Computed values

| Compound | Symmetry | System | lab value | Method | Result |
|---|---|---|---|---|---|
| CdI2-type hafnium disulfide | - | +1.5% biaxial strain in the (0001) plane | unstrained HfS2 (CdI2 type, P-3m1): electronic permittivity = 5.3 (in the basal plane, 298 K, infrared reflectance); unstrained HfS2 (P-3m1): refractive index = 2.49 | PBE+D3(BJ) | lowest optical phonon at the zone centre (negative if imaginary) 148.1 cm⁻¹; mean electronic relative permittivity 8.631; long-wavelength refractive index (mean over directions) 2.938 |
| rhombohedral indium oxide | - | - | - | r2SCAN | lowest optical phonon at the zone centre (negative if imaginary) 127.6 cm⁻¹ |
| As1 Li1 Mg1 | F-43m | -0.75% uniaxial strain along [001] | - | PBE | lowest optical phonon at the zone centre (negative if imaginary) 241.7 cm⁻¹; mean electronic relative permittivity 7.916; long-wavelength refractive index (mean over directions) 2.814 |
| Co2 Ir1 Ta1 | P4/mmm | +3.38% shear strain between [110] and [001] | - | PET-OMat-S (machine-learned potential) | lowest optical phonon at the zone centre (negative if imaginary) 117.3 cm⁻¹ |